Calculations on cubic Hf6CoPt (space group Pm-3) with RPA@r²SCAN yield an enthalpy of mixing ΔH_mix from the Pm-3n end members Hf3Pt and Hf3Co of -2.775 meV/atom.